Compound & Space group & Case & Functional & Result \\
\hline
In₃Al₃Sb₂As₄ & P3m1, trigonal & under biaxial strain of -1% in the (112̄0) plane & DFT-HSE06 & calculated band gap 0.89 eV \\
Hf₂O & P4₂/mnm, tetragonal & - & DFT-r2SCAN & resistivity times mean free path, ρλ (along c) 14.92 10⁻¹⁶ Ω m² \\